First-principles data

[DFT (PBEsol)] alpha-CsPbI3 (space group Pm-3m), at 4 GPa: lattice parameter a = 5.945 Å, D_calc = 5.697 g/cm^3, mean NN distance = 3.219 Å, shortest bond length from I to its first coordination sphere = 2.972 Å, longest I bond length in the first coordination shell = 2.972 Å, volumetric strain = -14.51 % [lab value: CsPbI3 (cubic perovskite, Pm-3m) at ambient pressure: a = 6.289 Å]
[DFT (PBEsol)] Ba₂TiMoO₆ (space group No. 123), [110] axis strained uniaxially by -1.2%: lattice parameter a = 3.972 Å, lattice parameter c = 8.083 Å, D_calc = 6.701 g/cm^3, mean NN distance = 2.150 Å, shortest bond length from Ti to its first coordination sphere = 1.986 Å, longest Ti bond length in the first coordination shell = 2.005 Å
[PBE+U] Li₃Fe₄NbO₈ (space group No. 12): lattice parameter a = 10.40 Å, length of lattice vector b = 6.231 Å, lattice parameter c = 6.244 Å, β (conventional cell) = 126.1 deg
[DFT (PBEsol)] 2H-CuGaO₂ (space group No. 194), +3% isotropic strain within the (0001) plane: lattice parameter a = 3.060 Å, lattice parameter c = 11.26 Å, D_calc = 6.014 g/cm^3, mean NN distance = 1.882 Å, shortest bond length from O to its first coordination sphere = 1.836 Å, longest O bond length in the first coordination shell = 2.020 Å [lab value: unstrained CuGaO2 (R-3m): density 6.034 g/cm³ (X-ray)]